DFT results

DFT-PBEsol predicts that SrPbTi2O6 (Fm-3m) has a Debye temperature from elastic wave velocities of 576.8 K.

PET-OMat-S (machine-learned potential) predicts that Ga4AlAs5 (Cm) has a Debye temperature from elastic wave velocities of 328.0 K.

GFN1-xTB (tight binding) gives SnPbSi$_2$Ge$_4$ (Cm) a Debye temperature from elastic wave velocities of 259.2 K.

DFT-PBEsol gives TaNbN (P3m1) a Debye temperature from elastic wave velocities of 464.4 K.

PET-OMat-S+D3(BJ) (machine-learned potential) predicts that Hg4SeTe3 (Cm) has a Debye temperature from elastic wave velocities of 124.2 K.

PET-OMat-S+D3(BJ) (machine-learned potential) gives Cs$_3$RbWSeO$_6$ (P3) a Debye temperature from elastic wave velocities of 135.4 K.

MACE-MPA-0 (machine-learned potential) predicts that Fe$_3$NiAs$_2$ (Pmn2$_1$) has a Debye temperature from elastic wave velocities of 308.0 K.

DFT-PBE gives Ag$_3$In$_2$BiO$_6$ (C2/m) a Debye temperature from elastic wave velocities of 234.9 K.